First-principles data

α-cristobalite SiO₂(101) surface with 4.9 single silanol groups per nm², band of the O-H stretch of OH bonded to Hf and Si (one mode per cell) at the reacting site after the step O-Hf(OMe)3* + H2O → O-Hf(OH)(OMe)2* + MeOH (earlier: Hf(OMe)4 monomer binds at O-H and loses OMe as MeOH), 1.6 nm² supercell | PBEsol (remark: the product may have lower forms) | average bond length for the stretching mode: 0.983 Å